crystal; space group; method; difference between the direct and fundamental band gaps (HSE06+SOC) [eV]; spin–orbit lowering of the HSE06 gap Eg [eV]
Zn₃BeTe₄ (zinc beryllium telluride); P6₃mc, no. 186; HSE06 with spin-orbit coupling; 0.00; 0.32